Simulation summary

crystal  space group  system  theory  remark  result
CdHgZnSe3(11-20)  P3m1  d_slab = 10.5 Å  HSE06  -  calculated Eg^dir 1.871 eV
C  -  sheet  RPBE  doubtful  work function 4.23 eV